Calculated properties

C on O's site next to a vacancy of O in β-Ga2O3 in C2/m (on the O site with 4 Ga neighbours at a mean 2.01 Å and the O site with 3 Ga neighbours at a mean 1.87 Å, net spin 0 μB at charge +2 and 1 μB at charge +1, in a metastable form at charge +1) was studied in HSE (remark: one charge is never the lowest (negative U); such energies were too low in their lab check), where its vertical optical transition energy for electron ionization at q = +1 equals 3.01 eV.
Within r2SCAN ΔSCF on r2SCAN+rVV10 geometries, a surface Mg atom (bonded to 5 O, and to N of the adsorbate; 0.1 Å above the adsorbate-free surface's top heavy atom) beside intact adsorbed SiH3(NMe2) on bare, unpassivated (100) MgO (0.71 nm⁻² coverage) (remark: its lab check passed, but had no case like this; its calibration, in a metal, may not carry over) is found to have an EB(Mg 2p3/2) (adsorbate-free surface E_vac = 0, calibrated to one experimental line) of 53.77 eV.
Within HSE06 on r2SCAN geometries, an O atom (bonded to 3 In and 1 Ga; 2.87 Å from the defect) at an O vacancy (charge 0; the missing O was bonded to 1 In, 1 Ga and 1 Zn; nearest metals Zn at 1.5 Å, In at 1.6 Å, Ga at 2.6 Å, Ga at 3.3 Å and In at 3.7 Å) in amorphous InGaZnO4 (cooled at 3 K/ps) (remark: such values missed their lab check; a learned potential made the glass) is found to have a ¹⁷O NMR quadrupolar coupling parameter C_Q of 1.69 MHz.
A surface O atom (bonded to H and Ge, and to Zn of the adsorbate; donating an H bond to O; level with the adsorbate-free surface's top heavy atom) beside reacted ZnEt2 (split into C2H6OZn (with OH from the slab, on O) and C2H5 (on Ge)) on (OH + H)/Ge(100)-(2×1) (one pair per dimer, all OH on one side of the row) (0.78 nm⁻² coverage) was studied in r2SCAN on r2SCAN+rVV10 geometries (remark: other products may be lower), where its ground-state partial charge on O from Bader analysis equals -1.27 e and its Bader charge of O with the core hole (hole charge included) equals -0.81 e.